Simulation summary

Task: estimate the r2SCAN+rVV10 result for a surface O atom (bonded to Zn, and to Si of the adsorbate; accepting an H bond from O; 0.1 Å below the adsorbate-free surface's top heavy atom) beside the adsorbed product of the step O-H* + SiH(NMe2)3 → O-SiH(NMe2)2* + HNMe2 on hydroxylated wurtzite ZnO(10-10) with 3.0 terminal OH, 3.0 bridging OH and 3.0 H<sub>2</sub>O per nm² (θ = 0.75 nm⁻²) (remark: the product may have lower forms).
Answer: length of the O–Zn bond 1.91 Å, d(O–Si_ads) 1.61 Å and H-bond distance as acceptor, measured to the H on the donor O 1.62 Å